Computed values

## rhombohedral Cd$_{3}$Zn$_{2}$Se$_{2}$Te$_{3}$ (R3m, rhombohedral)
PBEsol results
volume per atom: 29.2 Å3/atom

## monoclinic MgHg$_{2}$Te$_{3}$ (Cc, monoclinic)
HSE06 results
volume per atom: 34.8 Å3/atom

## Hf2Mo3Ge4 (P21/c)
PBEsol results
volume per atom: 16.1 Å3/atom

## tetragonal MgScHf (P4/nmm, tetragonal)
PET-OMat-S (machine-learned potential) results
volume per atom: 23.0 Å3/atom

## tetragonal LaMoN$_{2}$ (P4/mmm, tetragonal)
HISS results
volume per atom: 14.1 Å3/atom

## orthorhombic Zr$_{5}$TiGa$_{2}$C$_{2}$ (Amm2, orthorhombic)
HISS results
volume per atom: 17.0 Å3/atom

## monoclinic Ag$_{2}$CuIn$_{4}$ (C2/m, monoclinic)
r2SCAN results
volume per atom: 21.1 Å3/atom

## monoclinic Y$_{4}$N$_{2}$SSe$_{2}$ (C2/m, monoclinic)
PBEsol results
volume per atom: 21.6 Å3/atom

## HfZrCo2Zn (Imm2)
PBEsol results
remark: doubtful: it relaxed to a cell whose proportions differ from the given one's by over 8%
volume per atom: 15.1 Å3/atom

## cubic Fe$_{7}$InN$_{2}$ (Fm$\bar{3}$m, cubic)
r2SCAN results
volume per atom: 11.4 Å3/atom

## monoclinic Sc$_{5}$GeS$_{5}$ (C2/m, monoclinic)
r2SCAN results
volume per atom: 19.9 Å3/atom

## triclinic CsVAsPS$_{7}$ (P1, triclinic)
HSE06 results
volume per atom: 27.7 Å3/atom

## ZrMoSi (Pnma)
PET-OMat-S (machine-learned potential) results
volume per atom: 17.0 Å3/atom

## MgSc3Ni2 (P4/mmm)
PET-OMat-S (machine-learned potential) results
volume per atom: 18.5 Å3/atom

## rhombohedral LiOsF$_{6}$ (R$\bar{3}$, rhombohedral)
r2SCAN results
volume per atom: 12.5 Å3/atom

## rhombohedral MoWRu$_{6}$Ge$_{8}$ (R3, rhombohedral)
PBEsol results
volume per atom: 14.3 Å3/atom